DFT results

Formula	Symmetry	Case	Method	Remark	Result
C-type yttrium oxide	-	V_O-Ca_Y complex, charge +1, on the Y site with 6 O at 2.28 Å, atom: Ca with 5 O at 2.22 to 2.34 Å, part of the defect	PBEsol ΔSCF on r2SCAN geometries	such values missed their lab check, which had only other elements	core-level Ca 2p binding-energy shift (relative to Ca on Y's site at charge -1) 0.66 eV
alpha-alumina	R-3c, rhombohedral	Ca_Al-C_Al complex, charge 0, atom: Ca with 6 O at 2.06 to 2.32 Å and 1 C at 2.99 Å, part of the defect	HSE06 ΔSCF on r2SCAN geometries	such values missed their lab check, which had only other elements	core-level Ca 2p binding-energy shift (relative to Ca on Al's site at charge -1) 0.93 eV